Simulation summary

PBEsol run on La3Y2Au3, (001) film, about 11 Å thick (on the ordered crystal's own axes), with Gd for the outermost Y finished: mean distance to the nearest neighbour = 3.006 Å, height between the outermost atoms = 9.887 Å, distance from a replaced site to the nearest atom of the rest of the film = 2.864 Å
HSE06 run on Ag2InGaTe4(100) [I-42m], 15.7 Å film finished: mean distance to the nearest neighbour = 2.718 Å, distance between the film's outermost nuclei = 15.47 Å, shortest distance between two atoms = 2.642 Å
HSE06 run on Ag2GeS2Te(010) [Imm2], 11.9 Å film finished: mean distance to the nearest neighbour = 2.370 Å, distance between the film's outermost nuclei = 9.939 Å, shortest distance between two atoms = 2.173 Å
PBEsol run on CaMn2NP, (100) film, about 7 Å thick (on the ordered crystal's own axes), with Zn for the outermost Mn finished: mean distance to the nearest neighbour = 2.001 Å, height between the outermost atoms = 5.999 Å, distance from a replaced site to the nearest atom of the rest of the film = 1.837 Å